First-principles data

We ran DFT-r2SCAN on Ni7Ge2Si (100) (I4/mmm) (3.6 Å thick layer) and found that its WF is 4.72 eV.
When a Zr substitutional on Hg in zinc blende mercuric sulfide (12.5% Zr doping) is calculated with DFT-r2SCAN, the calculated gap between the highest occupied and lowest unoccupied levels is 0.000 eV.
We ran PET-OMAD-S (machine-learned potential) on MgPtAgGa (F-43m) and found that its lowest q = 0 optical phonon frequency ν_opt (minus sign if imaginary) is 82.65 cm-1.
When a La substitutional on Eu (site 1 of 2) in Eu2GeSe4 (P21) (1 of 8 replaced) is calculated with DFT-HSE06 (remark: doubtful: the run may have ended in a false, metastable or unconverged electronic or spin state), the total magnetization of the cell is 48 Bohr magnetons.
When a Se substitutional on P in La2Pd5P2 (P4/mmm) (1 of 8 replaced) is calculated with DFT-r2SCAN, the DOS within ~0.4 eV of EF is 0.305 states/eV per atom.
When ordered Mo0.5W0.5Pt (C2/m) is calculated with TPSS (remark: doubtful: it includes the strain energy of another functional's geometry), the mixing enthalpy with respect to Pmma MoPt and Pmma WPt is -3.370 meV per atom.
We ran OFR2 on TiCoPtAl (I-4m2) (remark: doubtful: the average over energy may be far from the value at the Fermi level itself, and can even change the other way) and found that its DOS within ~0.4 eV of EF is 0.578 states/eV per atom.
When a neutral missing Al atom (site 1 of 6) in GaAl6P3As4 (Imm2) (28-atom supercell, elemental reference states) is calculated with r2SCAN+D4, the ΔEf is 4.55 eV.